{"compound": "Mn2VSbO6", "space_group": "P2_1/c, No. 14", "method": "HSE06", "high-frequency dielectric constant": 4.48, "refractive index": 2.12, "n_max − n_min": 0.047, "electronic zero-frequency reflectivity R(0)": 0.128, "high-frequency polarizability α∞ [Å³ per formula unit]": 13.9}
{"compound": "Ba2Mg2Sb2O", "space_group": "P6_3/mmc, No. 194", "method": "r²SCAN and r²SCAN+rVV10", "high-frequency dielectric constant": 7.82, "ionic permittivity": 7.54, "refractive index": 2.80, "n_max − n_min": 0.384, "electronic zero-frequency reflectivity R(0)": 0.224, "high-frequency polarizability α∞ [Å³ per formula unit]": 32.8}
{"compound": "BaAg2GeSe3S", "space_group": "Cm, No. 8", "method": "HSE06", "high-frequency dielectric constant": 6.42, "refractive index": 2.53, "n_max − n_min": 0.251, "electronic zero-frequency reflectivity R(0)": 0.188, "high-frequency polarizability α∞ [Å³ per formula unit]": 31.3}
{"compound": "SrV2O6", "space_group": "C222", "method": "HSE06", "high-frequency dielectric constant": 3.48, "refractive index": 1.86, "n_max − n_min": 0.080, "electronic zero-frequency reflectivity R(0)": 0.091, "high-frequency polarizability α∞ [Å³ per formula unit]": 14.0}
{"compound": "Cu2CdSiTeSe3", "space_group": "Cm", "method": "r2SCAN", "high-frequency dielectric constant": 9.11, "ionic permittivity": 2.60, "refractive index": 3.02, "n_max − n_min": 0.090, "electronic zero-frequency reflectivity R(0)": 0.252, "high-frequency polarizability α∞ [Å³ per formula unit]": 33.1}
{"compound": "CuZnP4O12", "space_group": "C2/c, No. 15", "method": "HSE06", "high-frequency dielectric constant": 2.69, "refractive index": 1.64, "n_max − n_min": 0.040, "electronic zero-frequency reflectivity R(0)": 0.059, "high-frequency polarizability α∞ [Å³ per formula unit]": 18.1}
{"compound": "RbGd2CuSe4", "space_group": "Cmcm, No. 63", "method": "HSE06", "high-frequency dielectric constant": 6.14, "refractive index": 2.48, "n_max − n_min": 0.173, "electronic zero-frequency reflectivity R(0)": 0.181, "high-frequency polarizability α∞ [Å³ per formula unit]": 31.9}
{"compound": "KPbPS4", "space_group": "Pnma", "method": "HSE06", "high-frequency dielectric constant": 4.84, "refractive index": 2.20, "n_max − n_min": 0.330, "electronic zero-frequency reflectivity R(0)": 0.140, "high-frequency polarizability α∞ [Å³ per formula unit]": 23.9}
{"compound": "ZrS2", "space_group": "R-3m", "method": "HSE06", "high-frequency dielectric constant": 7.08, "refractive index": 2.66, "n_max − n_min": 0.798, "electronic zero-frequency reflectivity R(0)": 0.206, "high-frequency polarizability α∞ [Å³ per formula unit]": 11.2, "experiment": "ZrS2 (CdI2 type, P-3m1): electronic permittivity 9.23 (in the basal plane, 298 K, infrared reflectance); ZrS2 (P-3m1): refractive index 3.14 (at 589 nm, middle principal value)"}
{"compound": "CdSb2", "space_group": "I4122", "method": "HSE06", "high-frequency dielectric constant": 17.0, "refractive index": 4.12, "n_max − n_min": 0.132, "electronic zero-frequency reflectivity R(0)": 0.372, "high-frequency polarizability α∞ [Å³ per formula unit]": 19.0}
{"compound": "SrLaON", "space_group": "P4/mmm, No. 123", "method": "HSE06", "high-frequency dielectric constant": 5.67, "refractive index": 2.38, "n_max − n_min": 0.246, "electronic zero-frequency reflectivity R(0)": 0.167, "high-frequency polarizability α∞ [Å³ per formula unit]": 10.4}
{"compound": "Co2(TeO3)F2", "space_group": "Pnma, No. 62", "method": "r²SCAN+U and HSE06", "high-frequency dielectric constant": 3.47, "ionic permittivity": 5.00, "refractive index": 1.86, "n_max − n_min": 0.106, "electronic zero-frequency reflectivity R(0)": 0.091, "high-frequency polarizability α∞ [Å³ per formula unit]": 10.9}
{"compound": "Ba7Ti2Nb4O21", "space_group": "R-3m, No. 166", "method": "HSE06", "high-frequency dielectric constant": 4.46, "refractive index": 2.11, "n_max − n_min": 0.129, "electronic zero-frequency reflectivity R(0)": 0.128, "high-frequency polarizability α∞ [Å³ per formula unit]": 61.0}
{"compound": "FeNbF6", "space_group": "P-1, No. 2", "method": "r²SCAN+U and HSE06", "high-frequency dielectric constant": 2.39, "ionic permittivity": 4.03, "refractive index": 1.55, "n_max − n_min": 0.037, "electronic zero-frequency reflectivity R(0)": 0.046, "high-frequency polarizability α∞ [Å³ per formula unit]": 8.62}
{"compound": "InGeNbO6", "space_group": "P4_2nm, No. 102", "method": "HSE06", "high-frequency dielectric constant": 4.53, "refractive index": 2.13, "n_max − n_min": 0.087, "electronic zero-frequency reflectivity R(0)": 0.130, "high-frequency polarizability α∞ [Å³ per formula unit]": 13.1}
{"compound": "TiMnCoGe", "space_group": "F-43m, No. 216", "method": "HSE06", "high-frequency dielectric constant": 21.7, "refractive index": 4.65, "n_max − n_min": 0.000, "electronic zero-frequency reflectivity R(0)": 0.418, "high-frequency polarizability α∞ [Å³ per formula unit]": 10.0}